Calculated properties

[r2SCAN] RhB [P63/mmc]: average second-order on-site IFC of Rh atoms = 241 N/m, average second-order on-site IFC of B atoms = 149 N/m
[r2SCAN] gamma-Ca2GeO4: average second-order on-site IFC of Ca atoms = 141 N/m, average second-order on-site IFC of Ge atoms = 584 N/m, average second-order on-site IFC of O atoms = 216 N/m
[r²SCAN+rVV10] orthorhombic Al2Se2S [#44]: average second-order on-site IFC of Al atoms = 188 N/m, average second-order on-site IFC of Se atoms = 144 N/m, average second-order on-site IFC of S atoms = 156 N/m
[r²SCAN+rVV10] rhombohedral GaGeS [#166]: average second-order on-site IFC of Ga atoms = 146 N/m, average second-order on-site IFC of Ge atoms = 237 N/m, average second-order on-site IFC of S atoms = 119 N/m
[r²SCAN+rVV10] monoclinic Hg2ZnTe3 [#9]: average second-order on-site IFC of Hg atoms = 64 N/m, average second-order on-site IFC of Zn atoms = 81 N/m, average second-order on-site IFC of Te atoms = 110 N/m
[r²SCAN+U] tetragonal GaCrMoO6 [#102]: average second-order on-site IFC of Ga atoms = 242 N/m, average second-order on-site IFC of Cr atoms = 338 N/m, average second-order on-site IFC of Mo atoms = 501 N/m, average second-order on-site IFC of O atoms = 233 N/m
[r²SCAN+U] manganosite (MnO): average second-order on-site IFC of Mn atoms = 128 N/m, average second-order on-site IFC of O atoms = 121 N/m
[r2SCAN] cubic Rb2GeF6: average second-order on-site IFC of Rb atoms = 34 N/m, average second-order on-site IFC of Ge atoms = 623 N/m, average second-order on-site IFC of F atoms = 145 N/m
[r2SCAN] monoclinic GdMoO4Cl [#12]: average second-order on-site IFC of Gd atoms = 177 N/m, average second-order on-site IFC of Mo atoms = 969 N/m, average second-order on-site IFC of O atoms = 256 N/m, average second-order on-site IFC of Cl atoms = 65 N/m
[r²SCAN+rVV10] orthorhombic CrSBr [#59]: average second-order on-site IFC of Cr atoms = 192 N/m, average second-order on-site IFC of S atoms = 160 N/m, average second-order on-site IFC of Br atoms = 85 N/m
[r2SCAN] perovskite CsCdF3: average second-order on-site IFC of Cs atoms = 42 N/m, average second-order on-site IFC of Cd atoms = 167 N/m, average second-order on-site IFC of F atoms = 68 N/m
[r2SCAN] tetragonal ScCoAl5 [#123]: average second-order on-site IFC of Sc atoms = 162 N/m, average second-order on-site IFC of Co atoms = 194 N/m, average second-order on-site IFC of Al atoms = 127 N/m
[r²SCAN+U] monoclinic Ba3CrZr2O9 [#12]: average second-order on-site IFC of Ba atoms = 112 N/m, average second-order on-site IFC of Cr atoms = 323 N/m, average second-order on-site IFC of Zr atoms = 337 N/m, average second-order on-site IFC of O atoms = 160 N/m
[r²SCAN+rVV10] monoclinic Er(OH)2Cl [#11]: average second-order on-site IFC of Er atoms = 233 N/m, average second-order on-site IFC of O atoms = 392 N/m, average second-order on-site IFC of H atoms = 275 N/m, average second-order on-site IFC of Cl atoms = 68 N/m
[r²SCAN+U] tetragonal CaV4O9 [#85]: average second-order on-site IFC of Ca atoms = 117 N/m, average second-order on-site IFC of V atoms = 566 N/m, average second-order on-site IFC of O atoms = 252 N/m
[r2SCAN] monoclinic Lu3BiO3 [#12]: average second-order on-site IFC of Lu atoms = 182 N/m, average second-order on-site IFC of Bi atoms = 101 N/m, average second-order on-site IFC of O atoms = 158 N/m